DFT results

Calculations on a pair made of a substitutional P impurity at the N site and a N monovacancy (PN–VN) in wurtzite gallium(III) nitride (charge 0, spin 1/2, about Cs symmetry, nucleus: Ga with 3 N at 1.94 to 1.99 Å, with the most spin, mean of 2 alike) with r²SCAN on HSE06 geometries (remark: the isotropic part lacks core polarization; in a test radical the isotropic part was over 25% off the all-electron value) yield an isotropic hyperfine parameter a(⁶⁹Ga) of 768 MHz and a ⁶⁹Ga anisotropic hyperfine parameter b (A∥ = a + 2b) of 36.3 MHz.